Computed values

Al2Ni in C2/c, monoclinic; MACE-MPA-0 (machine-learned potential); ΔH_mix from the Fm-3m end members Al and Ni -365.9 meV atom⁻¹